DFT results

Formula & Symmetry & Functional & Result \\
\hline
AlVO4 & C2/m & r2SCAN & stiffness matrix element C11 318 GPa; stiffness matrix element C12 146 GPa; stiffness matrix element C13 103 GPa; stiffness matrix element C22 398 GPa; stiffness matrix element C23 100 GPa; stiffness matrix element C33 226 GPa \\
Ir5 Mo4 Zn1 & P4/mmm & r2SCAN & mean atoms-in-molecules (AIM) charge on Mo 0.91 e; mean atoms-in-molecules (AIM) charge on Ir -0.82 e; mean atoms-in-molecules (AIM) charge on Zn 0.49 e \\